monoclinic Cs2Ga2SeTe3 (space group #5) / DFT (r2SCAN) / mass per unit volume 4.688 g/cm^3 / mean nearest-neighbour distance 2.818 Å / lattice constant b 8.210 Å / lattice parameter c 8.020 Å / lattice parameter β (conventional cell) 129.2 ° / ⟨d⟩ from the Cs site to its 4 NNs 3.759 Å
trigonal YAgSeS (space group #156), superlattice with a 2 + 2 repeat / DFT (r2SCAN) / mass per unit volume 5.144 g/cm^3 / mean nearest-neighbour distance 2.624 Å / cell length a 4.110 Å / lattice parameter c 13.59 Å / average distance from S to its 4 nearest neighbors 2.672 Å / average distance from Se to its 4 nearest neighbors 2.760 Å